[AlCl2(H2O)4]+ in aqueous media (singlet octahedral complex) was studied in ωB97M-V/SMD//B3LYP-D4 with no outer waters (remark: a structure keeps a stray imaginary mode), where its Al–Cl Wiberg BO equals 0.66 and its Wiberg index of the aluminum–water bond equals 0.34.